When the (210) surface of NdNiGa (Pnma) (no spin) is calculated with r2SCAN, the surface energy σ is 1.33 J/m^2.
When SnBeP2 (I-42d, tetragonal) is calculated with HSE06, the computed E_g (direct) is 1.73 eV and the computed electronic band gap E_g with SOC included is 1.58 eV.
When orthorhombic Mo3Y2O12 (Pbcn, orthorhombic) is calculated with r2SCAN, the electronic contribution to the dielectric constant from r2SCAN is 2.78.
We ran r2SCAN on InSb2S4I (C2/m, monoclinic) and found that its B_0 is 27 GPa.
We ran r2SCAN on Sr7In3O2 (Cmmm) and found that its particle elongation (Gibbs–Wulff construction) is 1.04, its Wulff shape flatness is 1.08, its area fraction of the dominant facet family in the Wulff shape is 22 %, its weighted surface energy of the Wulff shape is 0.64 J/m^2, its energy of formation for a particle 5 nanometres in size is -1.162 eV atom⁻¹ and its Wadell sphericity of the Wulff polyhedron is 0.94.
When CdAl10O16 (R3m) is calculated with HSE06, the computed electronic band gap is 5.63 eV.
We ran r2SCAN on the Ca3B2O6 (0001) surface (R-3c, rhombohedral) and found that its E_vac − E_VBM is 5.45 eV.
We ran r2SCAN on CrZr31N32 (Pm-3m) and found that its mean atomic volume is 12.0 A^3/atom.
When NbFeO4 (C2/m, monoclinic) is calculated with HSE06, the heat of formation is -2.36 eV atom⁻¹.
We ran r2SCAN on PtSc2Si3 (P21/m, monoclinic) and found that its shear modulus of elasticity is 60 GPa and its Young's modulus is 155 GPa.
When BeMg3Se4 (I-42m, tetragonal) is calculated with r2SCAN+rVV10, the heat of formation is -1.29 eV atom⁻¹.
We ran r2SCAN+U on V2MnO5 (Cmcm, orthorhombic) and found that its B_0 is 106 GPa.
When AlCo2Lu2 (Immm, orthorhombic) is calculated with r2SCAN, the largest site-resolved magnetic moment is 1.04 μB, the J_s is 0.00 T, the Fermi-level spin polarization magnitude is 0.00 % and the lowest energy among non-FM spin configurations, referenced to FM is -14 meV per magnetic atom.
When Na2O2 (P-62m, hexagonal) is calculated with r2SCAN, the theoretical density is 2.67 g/cm³ and the E_coh is 3.16 eV atom⁻¹. Experimentally, it has a density of 2.55 g/cm³ (293 K).
We ran LDA on Pd16B3 (C2/c, monoclinic) and found that its mean atomic volume is 13.2 A^3/atom.
When GaGeO3 (R-3, rhombohedral) is calculated with r2SCAN, the net magnetization is 0.00 μB per atom.